Simulation summary

| Crystal | Space group | System | Theory | Remark | Result |
|---|---|---|---|---|---|
| orthorhombic CuHgBe$_2$GaTe$_5$ | C222$_1$ | - | r2SCAN+rVV10 | - | net moment 0.00 μB per atom |
| trigonal Ta$_6$Nb$_3$Hg$_3$N$_4$ | P$\bar{3}$1m | (0001) slab | PBEsol | - | work function 4.72 eV |
| CsLiNi12Sb2O18 | Cm | - | r2SCAN+U, with faces that a learned potential relaxed and DFT didn't | - | formation energy of a 5 nm particle, from slabs that a learned potential relaxed and DFT didn't -1.305 eV per atom |
| hexagonal Y$_3$Zr$_3$AuBi$_2$ | P$\bar{6}$2m | - | r²SCAN | the magnetic order is undecided | net moment 0.00 μB per atom |